Within DFT (PBEsol), Pb3ZrTi2O9 (space group Pm, monoclinic) (+0.75% biaxial strain in the (001) plane) is found to have a maximum distance from Pb to its first-shell neighbors of 2.875 Å and an ε⊥ (normal to the (001) plane) of -0.658 %. Within DFT (PBE), PbSi2Ge3 (space group C222, orthorhombic) is found to have a maximum distance from Pb to its first-shell neighbors of 2.695 Å. Within DFT (PBEsol), BaPbSn2S4 (space group C2/m) (+1% biaxial strain in the (010) plane) is found to have a maximum distance from Pb to its first-shell neighbors of 2.981 Å and an ε⊥ (normal to the (010) plane) of -0.694 %. Pb2LaNbO6 (space group C2/m, monoclinic) (+1% biaxial strain in the (010) plane) was studied in DFT (PBE), where its maximum distance from Pb to its first-shell neighbors equals 2.575 Å and its ε⊥ (normal to the (010) plane) equals -0.750 %. Pb2Sn2SeSTe2 (space group Pm, monoclinic) (+1% biaxial strain in the (001) plane) was studied in DFT (PBE), where its maximum distance from Pb to its first-shell neighbors equals 3.445 Å and its ε⊥ (normal to the (001) plane) equals -1.094 %. SnPbGe2 (space group Pmn21) (-3% biaxial strain in the (001) plane) was studied in DFT (r2SCAN), where its maximum distance from Pb to its first-shell neighbors equals 2.715 Å and its ε⊥ (normal to the (001) plane) equals 2.802 %. Pb2SiC (space group Pmm2, orthorhombic) (-1.2% uniaxial strain along [001]) was studied in rev-vdW-DF2, where its maximum distance from Pb to its first-shell neighbors equals 3.176 Å and its strain averaged over the two transverse directions equals 0.359 %. Within DFT (PBEsol), SnPbGeSi (space group Pmm2, orthorhombic) is found to have a maximum distance from Pb to its first-shell neighbors of 2.710 Å. Pb2O3 (space group Cmcm) (+2% uniaxial strain along [100]) was studied in DFT (PBEsol), where its maximum distance from Pb to its first-shell neighbors equals 2.908 Å and its strain averaged over the two transverse directions equals -0.468 %. LiPbAlBi2 (space group Pmmm, orthorhombic) (+3.6% biaxial strain in the (001) plane) was studied in DFT-LDA, where its maximum distance from Pb to its first-shell neighbors equals 3.556 Å and its ε⊥ (normal to the (001) plane) equals -3.480 %. Within DFT (r2SCAN), Ag2PbGeTe4 (space group Ama2, orthorhombic) (-0.8% biaxial strain in the (001) plane) is found to have a maximum distance from Pb to its first-shell neighbors of 3.985 Å and an ε⊥ (normal to the (001) plane) of 0.847 %. Within DFT (PBE), cerussite (PbCO3) is found to have a maximum distance from Pb to its first-shell neighbors of 2.803 Å. Ba3Ti2PbO9 (space group Amm2, orthorhombic) (at 8 GPa) was studied in DFT (PBE), where its maximum distance from Pb to its first-shell neighbors equals 2.154 Å and its dilatation ΔV/V equals -5.586 %. Within DFT (PBEsol), Pb2Cd3S4Se (space group Imm2, orthorhombic) is found to have a maximum distance from Pb to its first-shell neighbors of 2.907 Å. Pb6SSe2Te3 (space group C2, monoclinic) (+1.6% biaxial strain in the (100) plane) was studied in DFT (PBE), where its maximum distance from Pb to its first-shell neighbors equals 3.505 Å and its ε⊥ (normal to the (100) plane) equals -1.297 %. Within DFT (PBEsol), PbGe5 (space group P2_1, monoclinic) (-2% biaxial strain in the (001) plane) is found to have a maximum distance from Pb to its first-shell neighbors of 2.892 Å and an ε⊥ (normal to the (001) plane) of 1.499 %. Within DFT (PBE), ScPb2TaO6 (space group Amm2, orthorhombic) (+2% biaxial strain in the (001) plane) is found to have a maximum distance from Pb to its first-shell neighbors of 2.489 Å and an ε⊥ (normal to the (001) plane) of -1.397 %. AuAgPb3 (space group C2, monoclinic) (-1.5% uniaxial strain along [001]) was studied in DFT (r2SCAN), where its maximum distance from Pb to its first-shell neighbors equals 3.763 Å and its strain averaged over the two transverse directions equals 0.894 %. Sr4Cd4Pb3Te3 (space group Cm, monoclinic) (-4.5% biaxial strain in the (001) plane) was studied in DFT (PBE), where its maximum distance from Pb to its first-shell neighbors equals 3.151 Å and its ε⊥ (normal to the (001) plane) equals 4.769 %. Within DFT (PBEsol), orthorhombic PbCl2 (+3.6% biaxial strain in the (010) plane) is found to have a maximum distance from Pb to its first-shell neighbors of 3.185 Å and an ε⊥ (normal to the (010) plane) of -3.065 %. Within DFT (PBEsol), Pb2ZrTiO6 (space group Amm2, orthorhombic) (+1% uniaxial strain along [100]) is found to have a maximum distance from Pb to its first-shell neighbors of 2.990 Å and a strain averaged over the two transverse directions of -0.388 %. PbBiFeTiO6 (space group Imm2, orthorhombic) (-0.5% biaxial strain in the (100) plane) was studied in DFT (r2SCAN), where its maximum distance from Pb to its first-shell neighbors equals 2.798 Å and its ε⊥ (normal to the (100) plane) equals 0.261 %. Pb2ZrGeO6 (space group Amm2, orthorhombic) (-1.2% biaxial strain in the (100) plane) was studied in DFT (PBEsol), where its maximum distance from Pb to its first-shell neighbors equals 2.668 Å and its ε⊥ (normal to the (100) plane) equals 0.946 %.